Crystal	Space group	System	Theory	Density of states within about 0.4 eV of the Fermi energy [states/eV per atom]
CrNbN	P4/nmm	point defect Va_Nb⁰, 24-atom host supercell	AM05	0.461